{"formula": "orthorhombic In6MgSr", "sg": "Amm2, #38", "xc": "r²SCAN", "R(450 nm) [%]": 75, "R(550 nm) [%]": 74, "R(633 nm) [%]": 77, "R(650 nm) [%]": 77}
{"formula": "hexagonal BBi2Ti6", "sg": "P-62m, #189", "xc": "r²SCAN", "R(450 nm) [%]": 49, "R(550 nm) [%]": 43, "R(633 nm) [%]": 53, "R(650 nm) [%]": 55}
{"formula": "monoclinic Ba5Pd2Zn5", "sg": "C2/m, #12", "xc": "r²SCAN", "R(450 nm) [%]": 46, "R(550 nm) [%]": 56, "R(633 nm) [%]": 64, "R(650 nm) [%]": 64}
{"formula": "tetragonal Ir4PdTa5", "sg": "P4/mmm, #123", "xc": "r²SCAN", "R(450 nm) [%]": 55, "R(550 nm) [%]": 50, "R(633 nm) [%]": 44, "R(650 nm) [%]": 43}
{"formula": "trigonal AlMoSi", "sg": "P3_212, #153", "xc": "r²SCAN", "R(450 nm) [%]": 44, "R(550 nm) [%]": 44, "R(633 nm) [%]": 42, "R(650 nm) [%]": 42}
{"formula": "rhombohedral Ga7Sn6", "sg": "R-3m, #166", "xc": "r²SCAN", "R(450 nm) [%]": 88, "R(550 nm) [%]": 87, "R(633 nm) [%]": 86, "R(650 nm) [%]": 87}
{"formula": "CaIrZnGe", "sg": "R3m", "xc": "r²SCAN", "R(450 nm) [%]": 49, "R(550 nm) [%]": 51, "R(633 nm) [%]": 58, "R(650 nm) [%]": 58}
{"formula": "rhombohedral Cu3IrMg2", "sg": "R-3m, #166", "xc": "r²SCAN", "R(450 nm) [%]": 62, "R(550 nm) [%]": 62, "R(633 nm) [%]": 61, "R(650 nm) [%]": 60}
{"formula": "tetragonal Ga8In2Zn", "sg": "P4/mmm, #123", "xc": "r²SCAN", "R(450 nm) [%]": 86, "R(550 nm) [%]": 84, "R(633 nm) [%]": 86, "R(650 nm) [%]": 86}
{"formula": "tetragonal AsPd2SnSr", "sg": "P4/nmm, #129", "xc": "r²SCAN", "R(450 nm) [%]": 37, "R(550 nm) [%]": 54, "R(633 nm) [%]": 62, "R(650 nm) [%]": 64}
{"formula": "monoclinic Ag4Y3Zn2", "sg": "C2/m, #12", "xc": "r²SCAN", "R(450 nm) [%]": 46, "R(550 nm) [%]": 68, "R(633 nm) [%]": 72, "R(650 nm) [%]": 72}
{"formula": "trigonal BPPd6", "sg": "P-31c, #163", "xc": "r²SCAN", "R(450 nm) [%]": 46, "R(550 nm) [%]": 47, "R(633 nm) [%]": 54, "R(650 nm) [%]": 55}
{"formula": "Ti6MoZn5", "sg": "Cmmm", "xc": "r²SCAN", "R(450 nm) [%]": 54, "R(550 nm) [%]": 54, "R(633 nm) [%]": 54, "R(650 nm) [%]": 54}
{"formula": "YbB12", "sg": "Fm-3m", "xc": "r²SCAN", "R(450 nm) [%]": 32, "R(550 nm) [%]": 34, "R(633 nm) [%]": 36, "R(650 nm) [%]": 36}
{"formula": "NiPt2Zn8", "sg": "Immm", "xc": "r²SCAN", "R(450 nm) [%]": 54, "R(550 nm) [%]": 61, "R(633 nm) [%]": 67, "R(650 nm) [%]": 68}
{"formula": "rhombohedral AsBi2Se", "sg": "R-3m, #166", "xc": "r2SCAN+rVV10", "R(450 nm) [%]": 84, "R(550 nm) [%]": 83, "R(633 nm) [%]": 81, "R(650 nm) [%]": 81}